| Crystal | Symmetry | lab value | Method | Result |
|---|---|---|---|---|
| rutile TiO2 | P42/mnm | formation enthalpy = -218 kcal/mol (rutile) | PET-OMATPES (a learned potential that was trained on r²SCAN), at its own relaxed structure and not DFT's | formation energy from the elements -3.3 eV per atom |
| scheelite-type MoCaO₄ | - | bulk modulus = 83 GPa | MS2 | bulk modulus 82 GPa |